2H-MoSe<sub>2</sub>:P (P63/mmc, 6.25% Se-site substitution, [P] = 2.0×10²¹ cm⁻³), bulk layered host at its undoped r2SCAN+rVV10 lattice constants, regularly spaced neutral dopants, without spin-orbit effects; TASK on r2SCAN+rVV10 geometries (remark: not checked against measurements; its carriers are neither clearly free nor bound); CBM shift upon doping, with host-core alignment: 0.063 eV; spectral weight retained by the conduction band edge: 93 %; percentage contribution of phosphorus to the conduction band minimum (CBM): 0.6 %
heavily Ga-doped 4H-SiC (P6_3mc) with 2.78% substitution on the C sublattice (1.3×10²¹ cm⁻³), periodic neutral impurity centers of 3m symmetry, hexagonal site with a first shell of 4 Si, pristine r2SCAN lattice vectors, non-SOC calculation; TASK on r2SCAN geometries (remark: not checked against measurements; another form is close in energy, and other methods may prefer it); CBM shift upon doping, with host-core alignment: -0.004 eV; spectral weight retained by the conduction band edge: 94 %; percentage contribution of gallium to the conduction band minimum (CBM): 4.1 %; CBM exchange splitting ΔE<sub>ex</sub> (minority − majority): 0.017 eV
heavily N-doped 4H-SiC (P6_3mc) with 6.25% substitution on the Si sublattice (3.0×10²¹ cm⁻³), charge-neutral periodic doping, quasicubic site bonded to 4 carbon atoms, cell fixed to the undoped r2SCAN lattice, dopant site symmetry m, no spin-orbit interaction; LAK on r2SCAN geometries (remark: not checked against measurements; another form is close in energy, and other methods may prefer it); CBM shift upon doping, with host-core alignment: 0.149 eV; spectral weight retained by the conduction band edge: 90 %; percentage contribution of nitrogen to the conduction band minimum (CBM): 2.0 %; CBM exchange splitting ΔE<sub>ex</sub> (minority − majority): 0.029 eV
InGaZnO4 (R3m) with Ta on 25% of the Zn sites (3.1×10²¹ cm⁻³), crystal with Ga and Zn in separate layers, periodic array of neutral dopants, at the undoped r2SCAN lattice, site symmetry m, no spin-orbit coupling; TASK on r2SCAN geometries (remark: not checked against measurements; another form is close in energy, and other methods may prefer it; dopant states pin the Fermi level, so the carrier count is an estimate); CBM shift upon doping, with host-core alignment: -0.296 eV; spectral weight retained by the conduction band edge: 96 %; percentage contribution of tantalum to the conduction band minimum (CBM): 2.4 %; CBM exchange splitting ΔE<sub>ex</sub> (minority − majority): 0.203 eV
3C-SiC (space group F-43m) with 1.56% of the C atoms replaced by B (7.6×10²⁰ cm⁻³), periodically repeated neutral dopants, lattice constants fixed at the undoped r2SCAN values, no SOC; r2SCAN (remark: not checked against measurements; its carriers are neither clearly free nor bound); CBM shift upon doping, with host-core alignment: 0.035 eV; spectral weight retained by the conduction band edge: 100 %; percentage contribution of boron to the conduction band minimum (CBM): 0.5 %; CBM exchange splitting ΔE<sub>ex</sub> (minority − majority): 0.004 eV
R3m InGaZnO<sub>4</sub> with 6.25% of the O atoms replaced by Se (3.1×10²¹ cm⁻³), crystal with Ga and Zn in separate layers, periodic array of neutral dopants, site beside 1 Ga and 3 Zn, at the undoped r2SCAN lattice, site symmetry 3m, no spin-orbit coupling; r2SCAN (remark: not checked against measurements; another form is close in energy, and other methods may prefer it); CBM shift upon doping, with host-core alignment: 0.144 eV; spectral weight retained by the conduction band edge: 92 %; percentage contribution of selenium to the conduction band minimum (CBM): 2.6 %
3C-SiC (F-43m) with Ga on 3.12% of the C sites (1.5×10²¹ cm⁻³), periodic array of neutral dopants, at the undoped r2SCAN lattice, no spin-orbit coupling; HSE06 on r2SCAN geometries (remark: not checked against measurements); CBM shift upon doping, with host-core alignment: 0.036 eV; spectral weight retained by the conduction band edge: 96 %; percentage contribution of gallium to the conduction band minimum (CBM): 3.2 %; CBM exchange splitting ΔE<sub>ex</sub> (minority − majority): 0.012 eV